DFT results

With MS0, we obtain for a neutral Au vacancy (site 2 of 3) in Sr2Au4CuSi3 (P-4m2) (30-atom cell) a density of states within about 0.4 eV of the Fermi level of 0.367 states/eV per atom.
Calculations on molybdenum incorporated on the niobium sublattice (Mo_Nb) in Nb2FeBa3O9 (P-3m1) (substituted fraction x = 1/6) with r²SCAN (remark: doubtful) yield a density of states within about 0.4 eV of the Fermi level of 0.136 states/eV per atom, a spin polarisation near the Fermi level of -99.40 %, a net spin moment of the cell of 11 μB and a largest spin moment on one atom of 3.769 μB.
With vdW-DF3-opt2, we obtain for a neutral nitrogen-site vacancy (V_N) (site 5 of 5) in NbTi5CN5 (P3m1) (48 atoms/cell) (remark: doubtful: the k-mesh, or the interpolation on it, may be too coarse) a density of states within about 0.4 eV of the Fermi level of 0.400 states/eV per atom.
With LDA, we obtain for Ti4SiCN (Cmc21) a density of states within about 0.4 eV of the Fermi level of 0.450 states/eV per atom and an energy of mixing from Ti4SiN2 and Ti4SiC2 in the Cmcm structure of -14.94 meV/atom.
With r²SCAN, we obtain for neutral tungsten on the copper site (W_Cu) (site 1 of 2) in Cu4Pd5W (P4/mmm) (40 atoms/cell) a density of states within about 0.4 eV of the Fermi level of 0.591 states/eV per atom.
With rVV10, we obtain for chlorine incorporated on the tellurium sublattice (Cl_Te) in Hf3S3Se2Te (P3m1) (substituted fraction x = 1/4) a density of states within about 0.4 eV of the Fermi level of 0.257 states/eV per atom.
Calculations on a neutral Ni vacancy (4-fold site) in CuNi5Te8 (I-4m2) (28-atom cell) with GGA-PBEsol yield a density of states within about 0.4 eV of the Fermi level of 0.602 states/eV per atom.
Calculations on a neutral aluminum self-interstitial (Al_i) in Al3Ir2La (P6/mmm) (36 atoms/cell) with MVS yield a density of states within about 0.4 eV of the Fermi level of 0.452 states/eV per atom.
Calculations on LaY4Al5 (P4/mmm) with HSE yield a density of states within about 0.4 eV of the Fermi level of 0.338 states/eV per atom.
Calculations on S substituting for Se (next to 6 Sn) in Ag4Sn2Se5 (P-1) (1 in 15) with N12 yield a density of states within about 0.4 eV of the Fermi level of 0.486 states/eV per atom.
Calculations on Al4Co2Rh (R-3m) with r²SCAN yield a density of states within about 0.4 eV of the Fermi level of 0.566 states/eV per atom.
With GGA-PBEsol, we obtain for Cu substituting for Mg (site 1 of 5) in Mg15Y (P-6m2) (1 in 45) a density of states within about 0.4 eV of the Fermi level of 0.476 states/eV per atom.
Calculations on neutral manganese on the magnesium site (Mn_Mg) (next to 12 Mg) in MnYMg14 (P-6m2) (32 atoms/cell) with GGA-PBEsol yield a density of states within about 0.4 eV of the Fermi level of 0.609 states/eV per atom, a spin polarisation near the Fermi level of -20.01 %, a net spin moment of the cell of 12.06 μB and a largest spin moment on one atom of 4.035 μB.
Calculations on zinc incorporated on the copper sublattice (Zn_Cu) (site 2 of 2) in Cu4Ni5Co (P4/mmm) (25% Zn substitution) with OFR2 yield a density of states within about 0.4 eV of the Fermi level of 0.998 states/eV per atom, a spin polarisation near the Fermi level of -27.41 %, a net spin moment of the cell of 2.976 μB and a largest spin moment on one atom of 1.770 μB.
With LAK, we obtain for YMg6Ca (P4/mmm) a density of states within about 0.4 eV of the Fermi level of 0.641 states/eV per atom.
Calculations on antimony incorporated on the molybdenum sublattice (Sb_Mo) (site 2 of 2) in TaMo2TiSe8 (Pmm2) (substituted fraction x = 1/8) with LDA yield a density of states within about 0.4 eV of the Fermi level of 0.537 states/eV per atom.